Task: estimate the r2SCAN result for a free-standing (110) slab, 2.95 nm thick, of titanium aluminide (TiAl) in P4/mmm (21-layer film with Al termination top and bottom, indexed on the four-atom cell, 300 K, I ∥ [001]) (remark: not checked against measurements; magnetic here, unlike the bulk, perhaps spuriously; functionals differ widely on its moments).
Answer: width-normalised ballistic conductance for a chemical potential shift of -0.2 eV 20.2 G₀/nm, width-normalised ballistic conductance for a chemical potential shift of -0.1 eV 19.9 G₀/nm, width-normalised ballistic conductance for a chemical potential shift of +0.1 eV 24.1 G₀/nm and width-normalised ballistic conductance for a chemical potential shift of +0.2 eV 25.8 G₀/nm

Task: estimate the PBEsol on rescaled r2SCAN geometries result for a free-standing (110) slab, 4.8 nm thick, of copper dialuminide (CuAl2) in I4/mcm (45-layer slab, Al-terminated on both sides, outermost Al–Al interlayer spacing 1.35 Å before relaxation, transport along [001] at 300 K) (remark: not checked against measurements).
Answer: ballistic Landauer conductance per width 55.6 G₀/nm, ballistic conductance per unit cross-sectional area 0.894 ×10¹⁵ S/m², ballistic conductance per area normalized to the bulk value 0.782 and CRTA conductivity divided by the bulk value at identical τ 0.656

Task: estimate the PBEsol on rescaled r2SCAN geometries result for a free-standing (100) slab, 1.1 nm thick, of cobalt monosilicide (CoSi) in P213 (20 atomic layers, Co/Si termination on both surfaces, each cut 0.87 Å above the next Co/Si layer, ordered N adlayer on the top surface at 5.2 atoms/nm², T = 300 K, transport along the lower-conductance in-plane <100> direction) (remark: not checked against measurements; functionals differ widely on its moments).
Answer: ballistic Landauer conductance per width 3.42 G₀/nm, ballistic conductance per unit cross-sectional area 0.242 ×10¹⁵ S/m², ballistic conductance per area normalized to the bulk value 3.20, CRTA conductivity divided by the bulk value at identical τ 2.37, relative contribution of the majority spin channel to the total ballistic conductance 56 % and ballistic conductance relative to the clean film along the same crystal direction 0.717

Q: What does PBEsol on rescaled r2SCAN geometries give for a free-standing 0.64 nm thick (111) film of TaC in Fm-3m (5 atomic layers, both faces Ta-terminated, 300 K, current along [1-21]) (remark: not checked against measurements)?
A: The ballistic Landauer conductance per width is 8.14 G₀/nm, the ballistic conductance per unit cross-sectional area is 0.984 ×10¹⁵ S/m², the ballistic conductance per area normalized to the bulk value is 0.882 and the CRTA conductivity divided by the bulk value at identical τ is 0.392.

Task: estimate the PBEsol on rescaled r2SCAN geometries result for a free-standing 0.65 nm thick (11-20) film of MoP in P-6m2 (4 atomic layers, with 5.6 Cl atoms/nm² adsorbed in an ordered layer on the top face, 300 K, current along [1-100]) (remark: not checked against measurements; functionals differ widely on its moments; the adsorbed atoms are so close that they probably repel and overlap).
Answer: width-normalised ballistic conductance for a chemical potential shift of -0.2 eV 2.09 G₀/nm, width-normalised ballistic conductance for a chemical potential shift of -0.1 eV 2.82 G₀/nm, width-normalised ballistic conductance for a chemical potential shift of +0.1 eV 2.90 G₀/nm and width-normalised ballistic conductance for a chemical potential shift of +0.2 eV 4.29 G₀/nm

Task: estimate the PBEsol + non-self-consistent spin-orbit coupling on rescaled r2SCAN geometries result for a free-standing 0.66 nm thick (112) film of NbP in I41md (6 atomic layers, unlike faces with the top one Nb-terminated, with 3.4 Cl atoms/nm² adsorbed in an ordered layer on the top face, 300 K, current along [11-1]) (remark: not checked against measurements; functionals differ widely on its moments).
Answer: ballistic Landauer conductance per width 2.31 G₀/nm, ballistic conductance per unit cross-sectional area 0.275 ×10¹⁵ S/m², ballistic conductance per area normalized to the bulk value 7.81, CRTA conductivity divided by the bulk value at identical τ 4.57 and ballistic conductance relative to the clean film along the same crystal direction 0.740

Q: What does r2SCAN give for a free-standing (111) slab, 0.71 nm thick, of silver (Ag) in Fm-3m (3 atomic planes, ordered array of 6.9 F adatoms per nm² on the upper surface, at 300 K, current flow in the [1-21] direction) (remark: not checked against measurements)?
A: The width-normalised ballistic conductance for a chemical potential shift of -0.2 eV is 6.49 G₀/nm, the width-normalised ballistic conductance for a chemical potential shift of -0.1 eV is 6.62 G₀/nm, the width-normalised ballistic conductance for a chemical potential shift of +0.1 eV is 6.54 G₀/nm and the width-normalised ballistic conductance for a chemical potential shift of +0.2 eV is 6.69 G₀/nm.

Q: What does r2SCAN give for a free-standing 1.14 nm thick (110) film of WSi2 in I4/mmm (5 atomic layers, with 5.6 F atoms/nm² adsorbed in an ordered layer on the top face, 300 K, current along [1-1-1]) (remark: not checked against measurements; magnetic here, unlike the bulk, perhaps spuriously; functionals differ widely on its moments)?
A: The width-normalised ballistic conductance for a chemical potential shift of -0.2 eV is 5.38 G₀/nm, the width-normalised ballistic conductance for a chemical potential shift of -0.1 eV is 6.82 G₀/nm, the width-normalised ballistic conductance for a chemical potential shift of +0.1 eV is 5.47 G₀/nm and the width-normalised ballistic conductance for a chemical potential shift of +0.2 eV is 4.91 G₀/nm.

Q: What does RPBE on rescaled r2SCAN geometries give for a free-standing 1.26 nm thick (101) film of Ru2Al3 in I4/mmm (21 atomic layers, both faces Al-terminated and cut 0.58 Å above the next Al layer, 300 K, current along [1-1-1]) (remark: not checked against measurements)?
A: The ballistic Landauer conductance per width is 5.22 G₀/nm, the ballistic conductance per unit cross-sectional area is 0.316 ×10¹⁵ S/m², the ballistic conductance per area normalized to the bulk value is 0.982 and the CRTA conductivity divided by the bulk value at identical τ is 0.757.

Q: What does PBEsol + non-self-consistent spin-orbit coupling on rescaled r2SCAN geometries give for a free-standing (0001) slab, 0.89 nm thick, of rhenium (Re) in P63/mmc (4-atomic-layer film with current flowing along [1-100] at 300 K) (remark: not checked against measurements)?
A: The ballistic Landauer conductance per width is 12.5 G₀/nm, the ballistic conductance per unit cross-sectional area is 1.09 ×10¹⁵ S/m², the ballistic conductance per area normalized to the bulk value is 1.12 and the CRTA conductivity divided by the bulk value at identical τ is 1.31.

Task: estimate the RPBE on rescaled r2SCAN geometries result for a free-standing (100) slab, 2.25 nm thick, of hafnium nitride (HfN) in Fm-3m (10-atomic-layer film with current flowing along [001] at 300 K) (remark: not checked against measurements).
Answer: width-normalised ballistic conductance for a chemical potential shift of -0.2 eV 26.3 G₀/nm, width-normalised ballistic conductance for a chemical potential shift of -0.1 eV 26.4 G₀/nm, width-normalised ballistic conductance for a chemical potential shift of +0.1 eV 27.9 G₀/nm and width-normalised ballistic conductance for a chemical potential shift of +0.2 eV 27.7 G₀/nm

Task: estimate the r2SCAN result for a free-standing (0001) slab, 3.92 nm thick, of ditantalum nitride (Ta2N) in P-3m1 (24 atomic layers thick, terminated on each side by Ta 1.26 Å above the next N plane before relaxation, current in the [1-100] direction at 300 K) (remark: not checked against measurements).
Answer: ballistic Landauer conductance per width 26.3 G₀/nm, ballistic conductance per unit cross-sectional area 0.519 ×10¹⁵ S/m², ballistic conductance per area normalized to the bulk value 0.736 and CRTA conductivity divided by the bulk value at identical τ 0.588

Task: estimate the PBEsol + non-self-consistent spin-orbit coupling on rescaled r2SCAN geometries result for a free-standing (010) slab, 2.43 nm thick, of hafnium disilicide (HfSi2) in Cmcm (16 atomic layers thick, terminated on each side by Si 2.10 Å above the next Hf plane before relaxation, current in the [001] direction at 300 K) (remark: not checked against measurements).
Answer: ballistic Landauer conductance per width 12.9 G₀/nm, ballistic conductance per unit cross-sectional area 0.413 ×10¹⁵ S/m², ballistic conductance per area normalized to the bulk value 0.992 and CRTA conductivity divided by the bulk value at identical τ 0.927

Task: estimate the PBEsol on rescaled r2SCAN geometries result for a free-standing (10-10) slab, 1.17 nm thick, of ruthenium (Ru) in P63/mmc (atomic layers: 10, termination: Ru on both faces, cut 0.78 Å above the adjacent layer, top-face adsorbate: ordered H, 8.7 at./nm², temperature: 300 K, transport direction: [1-210]) (remark: not checked against measurements; functionals differ widely on its moments).
Answer: ballistic Landauer conductance per width 19.1 G₀/nm, ballistic conductance per unit cross-sectional area 1.27 ×10¹⁵ S/m², ballistic conductance per area normalized to the bulk value 0.865, CRTA conductivity divided by the bulk value at identical τ 0.595, relative contribution of the majority spin channel to the total ballistic conductance 50 % and ballistic conductance relative to the clean film along the same crystal direction 0.909

Q: What does PBEsol + non-self-consistent spin-orbit coupling on rescaled r2SCAN geometries give for a free-standing (110) slab, 0.64 nm thick, of OsAl in Pm-3m (3-atomic-layer film with current flowing along [1-10] at 300 K) (remark: not checked against measurements)?
A: The width-normalised ballistic conductance for a chemical potential shift of -0.2 eV is 7.28 G₀/nm, the width-normalised ballistic conductance for a chemical potential shift of -0.1 eV is 7.75 G₀/nm, the width-normalised ballistic conductance for a chemical potential shift of +0.1 eV is 7.04 G₀/nm and the width-normalised ballistic conductance for a chemical potential shift of +0.2 eV is 6.49 G₀/nm.

Task: estimate the RPBE on rescaled r2SCAN geometries result for a free-standing 0.71 nm thick (111) film of Al3Sc in Pm-3m (3 atomic layers, 300 K, current along [1-21]) (remark: not checked against measurements; very sensitive to the Fermi level).
Answer: ballistic Landauer conductance per width 2.73 G₀/nm, ballistic conductance per unit cross-sectional area 0.295 ×10¹⁵ S/m², ballistic conductance per area normalized to the bulk value 0.531 and CRTA conductivity divided by the bulk value at identical τ 0.199

Q: What does PBEsol + non-self-consistent spin-orbit coupling on rescaled r2SCAN geometries give for a free-standing (001) slab, 1.89 nm thick, of diplatinum silicide (Pt2Si) in I4/mmm (conduction along [110] at 300 K, 13 layers of atoms, each face ending in silicon) (remark: not checked against measurements)?
A: The ballistic Landauer conductance per width is 10.6 G₀/nm, the ballistic conductance per unit cross-sectional area is 0.437 ×10¹⁵ S/m², the ballistic conductance per area normalized to the bulk value is 0.849 and the CRTA conductivity divided by the bulk value at identical τ is 0.495.

Q: What does r2SCAN give for a free-standing 2.35 nm thick (112) film of Al3Hf in I4/mmm (D022 structure, 10 atomic layers, 300 K, current along [11-1]) (remark: not checked against measurements)?
A: The ballistic Landauer conductance per width is 10.1 G₀/nm, the ballistic conductance per unit cross-sectional area is 0.334 ×10¹⁵ S/m², the ballistic conductance per area normalized to the bulk value is 0.690 and the CRTA conductivity divided by the bulk value at identical τ is 0.413.

Task: estimate the PBEsol on rescaled r2SCAN geometries result for a free-standing (111) slab, 0.43 nm thick, of rhodium aluminide (RhAl) in Pm-3m (conduction along [10-1] at 300 K, 5 layers of atoms, each face ending in aluminum) (remark: not checked against measurements).
Answer: width-normalised ballistic conductance for a chemical potential shift of -0.2 eV 6.06 G₀/nm, width-normalised ballistic conductance for a chemical potential shift of -0.1 eV 4.45 G₀/nm, width-normalised ballistic conductance for a chemical potential shift of +0.1 eV 4.06 G₀/nm and width-normalised ballistic conductance for a chemical potential shift of +0.2 eV 3.18 G₀/nm

Q: What does PBEsol + non-self-consistent spin-orbit coupling on rescaled r2SCAN geometries give for a free-standing (100) slab, 0.73 nm thick, of osmium monosilicide (OsSi) in Pm-3m (conduction along [011] at 300 K, 5 layers of atoms, each face ending in silicon) (remark: not checked against measurements; a lower magnetic state may have been missed; functionals differ widely on its moments)?
A: The ballistic Landauer conductance per width is 7.88 G₀/nm, the ballistic conductance per unit cross-sectional area is 0.831 ×10¹⁵ S/m², the ballistic conductance per area normalized to the bulk value is 2.43 and the CRTA conductivity divided by the bulk value at identical τ is 0.940.

Task: estimate the PBEsol + non-self-consistent spin-orbit coupling on rescaled r2SCAN geometries result for a free-standing 0.88 nm thick (100) film of TaN in Fm-3m (4 atomic layers, 300 K, current along [001]) (remark: not checked against measurements).
Answer: ballistic Landauer conductance per width 14.2 G₀/nm, ballistic conductance per unit cross-sectional area 1.26 ×10¹⁵ S/m², ballistic conductance per area normalized to the bulk value 0.891 and CRTA conductivity divided by the bulk value at identical τ 0.838

Q: What does PBEsol on rescaled r2SCAN geometries give for a free-standing (010) slab, 0.77 nm thick, of rhodium silicide (RhSi) in Pnma (5-atomic-layer film with current flowing along [001] at 300 K) (remark: not checked against measurements; functionals differ widely on its moments)?
A: The width-normalised ballistic conductance for a chemical potential shift of -0.2 eV is 2.34 G₀/nm, the width-normalised ballistic conductance for a chemical potential shift of -0.1 eV is 2.55 G₀/nm, the width-normalised ballistic conductance for a chemical potential shift of +0.1 eV is 3.82 G₀/nm and the width-normalised ballistic conductance for a chemical potential shift of +0.2 eV is 3.03 G₀/nm.

Task: estimate the RPBE on rescaled r2SCAN geometries result for a free-standing 2.48 nm thick (010) film of ZrSi2 in Cmcm (16 atomic layers, both faces Si-terminated and cut 2.14 Å above the next Zr layer, 300 K, current along [001]) (remark: not checked against measurements).
Answer: ballistic Landauer conductance per width 13.9 G₀/nm, ballistic conductance per unit cross-sectional area 0.431 ×10¹⁵ S/m², ballistic conductance per area normalized to the bulk value 1.13 and CRTA conductivity divided by the bulk value at identical τ 1.00

Task: estimate the PBEsol on rescaled r2SCAN geometries result for a free-standing (0001) slab, 1.05 nm thick, of vanadium disilicide (VSi2) in P6222 (5-atomic-layer film with current flowing along [11-20] at 300 K) (remark: not checked against measurements).
Answer: width-normalised ballistic conductance for a chemical potential shift of -0.2 eV 5.38 G₀/nm, width-normalised ballistic conductance for a chemical potential shift of -0.1 eV 5.37 G₀/nm, width-normalised ballistic conductance for a chemical potential shift of +0.1 eV 5.63 G₀/nm and width-normalised ballistic conductance for a chemical potential shift of +0.2 eV 5.42 G₀/nm

Task: estimate the r2SCAN result for a free-standing (100) slab, 1.68 nm thick, of palladium monosilicide (PdSi) in Pnma (24 atomic layers thick, terminated on each side by Si 0.97 Å above the next Pd plane before relaxation, current in the [010] direction at 300 K) (remark: not checked against measurements).
Answer: width-normalised ballistic conductance for a chemical potential shift of -0.2 eV 9.53 G₀/nm, width-normalised ballistic conductance for a chemical potential shift of -0.1 eV 8.73 G₀/nm, width-normalised ballistic conductance for a chemical potential shift of +0.1 eV 8.43 G₀/nm and width-normalised ballistic conductance for a chemical potential shift of +0.2 eV 8.41 G₀/nm

Q: What does RPBE on rescaled r2SCAN geometries give for a free-standing (10-10) slab, 0.46 nm thick, of Al3Ir in P63/mmc (conduction along [0001] at 300 K, 4 layers of atoms, each face ending in aluminum) (remark: not checked against measurements; partly reconstructed from the ideal cut)?
A: The ballistic Landauer conductance per width is 3.94 G₀/nm, the ballistic conductance per unit cross-sectional area is 0.653 ×10¹⁵ S/m², the ballistic conductance per area normalized to the bulk value is 1.73 and the CRTA conductivity divided by the bulk value at identical τ is 1.91.

Task: estimate the RPBE on rescaled r2SCAN geometries result for a free-standing 1.82 nm thick (110) film of TiSi2 in Cmcm (32 atomic layers, both faces Si-terminated and cut 0.40 Å above the next Si layer, 300 K, current along [1-10]) (remark: not checked against measurements).
Answer: width-normalised ballistic conductance for a chemical potential shift of -0.2 eV 3.70 G₀/nm, width-normalised ballistic conductance for a chemical potential shift of -0.1 eV 3.81 G₀/nm, width-normalised ballistic conductance for a chemical potential shift of +0.1 eV 5.47 G₀/nm and width-normalised ballistic conductance for a chemical potential shift of +0.2 eV 5.70 G₀/nm

Task: estimate the PBEsol + non-self-consistent spin-orbit coupling on rescaled r2SCAN geometries result for a free-standing (0001) slab, 1.25 nm thick, of palladium silicide (Pd2Si) in P-62m (7 atomic layers thick, each surface Pd/Si-terminated and cut 1.75 Å above the underlying Pd/Si layer, T = 300 K, current in the [11-20] direction) (remark: not checked against measurements).
Answer: width-normalised ballistic conductance for a chemical potential shift of -0.2 eV 4.73 G₀/nm, width-normalised ballistic conductance for a chemical potential shift of -0.1 eV 4.18 G₀/nm, width-normalised ballistic conductance for a chemical potential shift of +0.1 eV 4.54 G₀/nm and width-normalised ballistic conductance for a chemical potential shift of +0.2 eV 5.08 G₀/nm

Task: estimate the PBEsol + non-self-consistent spin-orbit coupling on rescaled r2SCAN geometries result for a free-standing (100) slab, 1.94 nm thick, of iridium monosilicide (IrSi) in Pnma (21 atomic layers thick, terminated on each side by Si 1.00 Å above the next Ir plane before relaxation, current in the [001] direction at 300 K) (remark: not checked against measurements).
Answer: width-normalised ballistic conductance for a chemical potential shift of -0.2 eV 9.48 G₀/nm, width-normalised ballistic conductance for a chemical potential shift of -0.1 eV 9.79 G₀/nm, width-normalised ballistic conductance for a chemical potential shift of +0.1 eV 9.50 G₀/nm and width-normalised ballistic conductance for a chemical potential shift of +0.2 eV 9.11 G₀/nm

Q: What does r2SCAN give for a free-standing 1.12 nm thick (111) film of RuAl in Pm-3m (13 atomic layers, both faces Al-terminated, with 6.5 O atoms/nm² adsorbed in an ordered layer on the top face, 300 K, current along [1-21]) (remark: not checked against measurements)?
A: The width-normalised ballistic conductance for a chemical potential shift of -0.2 eV is 9.90 G₀/nm, the width-normalised ballistic conductance for a chemical potential shift of -0.1 eV is 9.37 G₀/nm, the width-normalised ballistic conductance for a chemical potential shift of +0.1 eV is 6.18 G₀/nm and the width-normalised ballistic conductance for a chemical potential shift of +0.2 eV is 6.14 G₀/nm.

Task: estimate the RPBE on rescaled r2SCAN geometries result for a free-standing (10-10) slab, 2.84 nm thick, of Ni2Al3 in P-3m1 (conduction along [0001] at 300 K, 25 layers of atoms, each face ending in aluminum) (remark: not checked against measurements).
Answer: width-normalised ballistic conductance for a chemical potential shift of -0.2 eV 14.8 G₀/nm, width-normalised ballistic conductance for a chemical potential shift of -0.1 eV 13.4 G₀/nm, width-normalised ballistic conductance for a chemical potential shift of +0.1 eV 13.3 G₀/nm and width-normalised ballistic conductance for a chemical potential shift of +0.2 eV 14.4 G₀/nm

Q: What does RPBE on rescaled r2SCAN geometries give for a free-standing (110) slab, 1.19 nm thick, of ScAl in Pm-3m (5-atomic-layer film with current flowing along [001] at 300 K) (remark: not checked against measurements)?
A: The width-normalised ballistic conductance for a chemical potential shift of -0.2 eV is 5.05 G₀/nm, the width-normalised ballistic conductance for a chemical potential shift of -0.1 eV is 5.56 G₀/nm, the width-normalised ballistic conductance for a chemical potential shift of +0.1 eV is 6.89 G₀/nm and the width-normalised ballistic conductance for a chemical potential shift of +0.2 eV is 7.34 G₀/nm.